* Q³ α-cristobalite SiO₂(101) surface (4.9 SiOH nm⁻²), band of the bend of OH bonded to Hf (mixed with the torsion of OH bonded to Si; the higher in wavenumber of 2 such; one mode per cell) at the reacting site after the step O-Hf(C5H5)(OH)2* + H2O → O-Hf(OH)3* + CpH (earlier: HfCp(NMe2)3 binds at O-H and loses NMe2 as HNMe2, then H2O replaces the grafted group's NMe2 with OH, releasing HNMe2 (twice)), cell area 1.6 nm²: GGA-PBEsol (remark: not checked against measurements; the product may have lower forms; less sure, as it couples to atoms that were held) surface-normal component of the infrared intensity per cell 0.6 km/mol